Calculated properties

Ag4SiGeS6 (space group Cm) | MS1 | electron effective mass: 0.23 m_e
gadolinium oxyfluoride (space group Cmme, #67) | GGA-PBEsol | volume per atom: 12.0 Å³/atom
MnReB₈ (space group P2/m, #10), on the lattice of MnFeB8 | SCAN | magnetization M: 0.06 μ_B/atom
TiVHf₂S₈ (space group P-3m1, #164) | rVV10 | magnetization M: 0.08 μ_B/atom
BaZrTiO₅ (space group C2/c, #15) | r²SCAN | onset energy of strong light absorption (abs. coeff. 10/μm): 4.619 eV | reflectance R at λ = 589 nm: 12.47 % | refractive index n (λ = 589 nm): 2.092 | extinction coefficient at 589 nm: 0.000 | refractive index n (λ = 193 nm): 2.387 | extinction coefficient at 193 nm: 0.978
Mn2Al (space group I4/mmm) | MACE-MPA-0 (machine-learned potential) | Hill shear modulus: 84.86 GPa | Young's modulus E in the Hill approximation: 214.3 GPa | elastic stiffness c11: 249.5 GPa | elastic stiffness c12: 81.45 GPa | elastic stiffness c13: 126.6 GPa | elastic stiffness c33: 186.9 GPa
C7H8O2Se (space group P-1) | HSE06+D3 | calculated smallest direct gap: 3.493 eV
Mo2Pd2GeSi (space group Pmc21) | vdW-DF3-opt1 | E_form: -0.27 eV atom⁻¹
ScCrW₄ (space group Cm, #8), at 1.5 GPa | LDA | mean density of states in a window of roughly ±0.2 eV centred on E_F: 0.723 states/eV per atom
InSb3S2Te4 (space group Pm), -1% biaxial strain in the (001) plane | SevenNet-0+D3(BJ) (machine-learned potential) | strain energy per atom: 0.820 meV per atom | average in-plane stress (tensile positive): -0.465 GPa
TaAgZn₆ (space group P4/mmm, #123) | GGA-PBEsol | volume per atom: 14.6 Å³/atom
TaW₂Rh (space group Fm-3m, #225) | PET-OMat-S (machine-learned potential) (remark: without LO-TO splitting) | highest optical phonon frequency at Γ: 182 cm⁻¹